Computed values

a hydrogen-like model (on r2SCAN's band mass) predicts that a substitutional Sb impurity at the Sn site (Sb_Sn) in orthorhombic ordered ZnSn0.5Ge0.5N2 in Pmn2_1, No. 31 (remark: a hydrogen-like estimate) has a donor ionisation energy EC − ED calculated with HSE06 of 0.02 eV and a min(ET − EV, EC − ET) for the deepest defect level in HSE06 of 0.02 eV.